First-principles data

Crystal; Space group; Case; Method; Result; experimental value
Ge3SeTe2; #59; -2.4% strain applied along the [100] axis; r2SCAN; "unit-cell edge length a 4.057 angstrom; b lattice parameter 12.57 angstrom; cell parameter along the c axis 5.972 angstrom; ρ_calc 6.021 g/cc; mean nearest-neighbor separation 2.770 angstrom; d_min(Te–first shell) 2.905 angstrom"; -
Y2CrMoCSi2; #8; -; r2SCAN; "unit-cell edge length a 10.80 angstrom; b lattice parameter 3.769 angstrom; cell parameter along the c axis 7.062 angstrom; ρ_calc 5.590 g/cc; mean nearest-neighbor separation 2.264 angstrom; ∠(a, c) of the conventional cell 125.5 °"; -
BaAl2O4; P6322; +2.4% biaxial strain in the (0001) plane; HSE06; "unit-cell edge length a 5.334 angstrom; cell parameter along the c axis 8.802 angstrom; ρ_calc 3.909 g/cc; mean nearest-neighbor separation 1.919 angstrom; d_min(Al–first shell) 1.734 angstrom; maximum first-shell bond length around aluminum 1.766 angstrom"; "unstrained BaAl2O4 (H2_8, P6322): a = 5.22, c = 8.78 Å; unstrained BaAl2O4 (P63): density = 3.99 g/cm³"
Ag4Al3GaTe8; #8; -4.5% strain applied along the [001] axis; r2SCAN; "unit-cell edge length a 12.91 angstrom; b lattice parameter 8.891 angstrom; cell parameter along the c axis 8.504 angstrom; ρ_calc 5.453 g/cc; mean nearest-neighbor separation 2.604 angstrom; d_min(Ag–first shell) 2.719 angstrom"; -
ScMnPt2; P4/mmm; -2.4% biaxial strain in the (001) plane; PBEsol; "unit-cell edge length a 3.964 angstrom; cell parameter along the c axis 3.814 angstrom; ρ_calc 13.58 g/cc; mean nearest-neighbor separation 2.751 angstrom; d_min(Mn–first shell) 2.751 angstrom; maximum first-shell bond length around manganese 2.803 angstrom"; -
CsCuBr3; I4/mmm; +2.4% uniaxial strain along [001]; HSE06; "unit-cell edge length a 7.582 angstrom; cell parameter along the c axis 11.72 angstrom; ρ_calc 4.298 g/cc; mean nearest-neighbor separation 2.632 angstrom; d_min(Br–first shell) 2.295 angstrom; maximum first-shell bond length around bromine 2.350 angstrom"; -
simple cubic P; -; at 5 GPa; r2SCAN+D3(BJ); "unit-cell edge length a 2.387 angstrom; ρ_calc 3.782 g/cc; mean nearest-neighbor separation 2.387 angstrom; d_min(P–first shell) 2.387 angstrom; maximum first-shell bond length around phosphorus 2.387 angstrom; ΔV/V -3.624 %"; P (molecular P4) at ambient pressure: density = 1.82 g/cm³
Sr2YTaO6; P21/c; at 12 GPa; r2SCAN; "unit-cell edge length a 5.687 angstrom; b lattice parameter 5.755 angstrom; cell parameter along the c axis 9.859 angstrom; ρ_calc 6.806 g/cc; mean nearest-neighbor separation 2.087 angstrom; d_min(Sr–first shell) 2.436 angstrom"; -
Na2AuCoO4; #6; at 2 GPa; PBEsol; "unit-cell edge length a 3.409 angstrom; b lattice parameter 5.645 angstrom; cell parameter along the c axis 5.741 angstrom; ρ_calc 5.761 g/cc; mean nearest-neighbor separation 1.968 angstrom; d_min(Au–first shell) 1.979 angstrom"; -
HfTiF6; #225; -; r2SCAN; "unit-cell edge length a 8.165 angstrom; ρ_calc 4.153 g/cc; mean nearest-neighbor separation 2.008 angstrom"; -
Cu5Sn; Cmmm; at 16 GPa; r2SCAN; "unit-cell edge length a 3.715 angstrom; b lattice parameter 10.48 angstrom; cell parameter along the c axis 3.704 angstrom; ρ_calc 10.05 g/cc; mean nearest-neighbor separation 2.493 angstrom; d_min(Sn–first shell) 2.593 angstrom"; -
TaNbO5; #6; +1.6% isotropic strain within the (001) plane; r2SCAN; "unit-cell edge length a 3.905 angstrom; b lattice parameter 3.917 angstrom; cell parameter along the c axis 6.754 angstrom; ρ_calc 5.937 g/cc; mean nearest-neighbor separation 1.944 angstrom; d_min(Ta–first shell) 1.930 angstrom"; -